Simulation summary

[r2SCAN+rVV10] Pd2Te3 (R-3m): plasma frequency along the a axis = 4.94 eV, unscreened plasma frequency along b = 4.94 eV, unscreened plasma frequency along c = 3.29 eV, ħω_p (largest principal component) = 4.94 eV
[r2SCAN+rVV10] LiTiO2 (I4_1/amd): plasma frequency along the a axis = 3.26 eV, unscreened plasma frequency along b = 3.26 eV, unscreened plasma frequency along c = 1.80 eV, ħω_p (largest principal component) = 3.26 eV
[r2SCAN+rVV10] CaInP (P4/nmm): plasma frequency along the a axis = 4.11 eV, unscreened plasma frequency along b = 4.11 eV, unscreened plasma frequency along c = 2.17 eV, ħω_p (largest principal component) = 4.11 eV
[r2SCAN+rVV10] Mg5SbI4 (I4/m): plasma frequency along the a axis = 3.48 eV, unscreened plasma frequency along b = 3.48 eV, unscreened plasma frequency along c = 4.89 eV, ħω_p (largest principal component) = 4.89 eV
[r2SCAN+rVV10] TlPb3Se4 (Cmmm): plasma frequency along the a axis = 3.20 eV, unscreened plasma frequency along b = 2.46 eV, unscreened plasma frequency along c = 3.20 eV, ħω_p (largest principal component) = 3.20 eV
[r2SCAN+rVV10] MgPdZn2 (I4/mmm): plasma frequency along the a axis = 7.60 eV, unscreened plasma frequency along b = 7.60 eV, unscreened plasma frequency along c = 5.22 eV, ħω_p (largest principal component) = 7.60 eV
[r2SCAN+rVV10] NaCl-type GaTe: plasma frequency along the a axis = 7.77 eV, unscreened plasma frequency along b = 7.77 eV, unscreened plasma frequency along c = 7.77 eV, ħω_p (largest principal component) = 7.77 eV
[r2SCAN+rVV10] Nb3B2 (P-3m1): plasma frequency along the a axis = 4.26 eV, unscreened plasma frequency along b = 4.26 eV, unscreened plasma frequency along c = 3.21 eV, ħω_p (largest principal component) = 4.26 eV
[r2SCAN+rVV10] Mg2Ni2Sn (Immm): plasma frequency along the a axis = 6.63 eV, unscreened plasma frequency along b = 4.00 eV, unscreened plasma frequency along c = 4.33 eV, ħω_p (largest principal component) = 6.63 eV
[r²SCAN] CaBi3O7 (Pnma): plasma frequency along the a axis = 0.26 eV, unscreened plasma frequency along b = 2.22 eV, unscreened plasma frequency along c = 1.37 eV
[r2SCAN+rVV10] Rh4In3Ga (Im-3m): plasma frequency along the a axis = 4.88 eV, unscreened plasma frequency along b = 4.88 eV, unscreened plasma frequency along c = 4.88 eV, ħω_p (largest principal component) = 4.88 eV
[r2SCAN+rVV10] Nb3C2 (Fddd): plasma frequency along the a axis = 2.72 eV, unscreened plasma frequency along b = 3.22 eV, unscreened plasma frequency along c = 2.20 eV, ħω_p (largest principal component) = 3.22 eV
[r2SCAN+rVV10] Y4As3 (R-3m): plasma frequency along the a axis = 2.63 eV, unscreened plasma frequency along b = 2.63 eV, unscreened plasma frequency along c = 1.09 eV, ħω_p (largest principal component) = 2.63 eV
[r2SCAN+rVV10] BaCo2P2 (I4/mmm): plasma frequency along the a axis = 4.87 eV, unscreened plasma frequency along b = 4.87 eV, unscreened plasma frequency along c = 2.63 eV, ħω_p (largest principal component) = 4.87 eV
[r2SCAN+rVV10] rock-salt YTe: plasma frequency along the a axis = 5.93 eV, unscreened plasma frequency along b = 5.93 eV, unscreened plasma frequency along c = 5.93 eV, ħω_p (largest principal component) = 5.93 eV
[r2SCAN+rVV10] HfSn2 (P6/mmm): plasma frequency along the a axis = 6.22 eV, unscreened plasma frequency along b = 6.22 eV, unscreened plasma frequency along c = 7.14 eV, ħω_p (largest principal component) = 7.14 eV
[r2SCAN+rVV10] CaAu3Ge (P4/nmm): plasma frequency along the a axis = 4.39 eV, unscreened plasma frequency along b = 4.39 eV, unscreened plasma frequency along c = 4.92 eV, ħω_p (largest principal component) = 4.92 eV
[r²SCAN] BaRuB (P4/nmm): plasma frequency along the a axis = 3.03 eV, unscreened plasma frequency along b = 3.03 eV, unscreened plasma frequency along c = 0.74 eV
[r2SCAN+rVV10] GaZr4Se8 (F-43m): plasma frequency along the a axis = 1.79 eV, unscreened plasma frequency along b = 1.79 eV, unscreened plasma frequency along c = 1.79 eV, ħω_p (largest principal component) = 1.79 eV
[r2SCAN+rVV10] cubic perovskite BaNbO3: plasma frequency along the a axis = 4.73 eV, unscreened plasma frequency along b = 4.73 eV, unscreened plasma frequency along c = 4.73 eV, ħω_p (largest principal component) = 4.73 eV
[r2SCAN+rVV10] Sc5As4Te (Immm): plasma frequency along the a axis = 3.22 eV, unscreened plasma frequency along b = 3.51 eV, unscreened plasma frequency along c = 2.48 eV, ħω_p (largest principal component) = 3.51 eV
[r2SCAN+rVV10] Sr3Pd2 (R-3): plasma frequency along the a axis = 2.01 eV, unscreened plasma frequency along b = 2.01 eV, unscreened plasma frequency along c = 2.60 eV, ħω_p (largest principal component) = 2.60 eV
[r2SCAN+rVV10] La2Ni2Te (P-6m2): plasma frequency along the a axis = 2.54 eV, unscreened plasma frequency along b = 2.54 eV, unscreened plasma frequency along c = 1.27 eV, ħω_p (largest principal component) = 2.54 eV
[r2SCAN+rVV10] Ta2S3 (P2_1/m): plasma frequency along the a axis = 1.66 eV, unscreened plasma frequency along b = 3.24 eV, unscreened plasma frequency along c = 1.70 eV, ħω_p (largest principal component) = 3.24 eV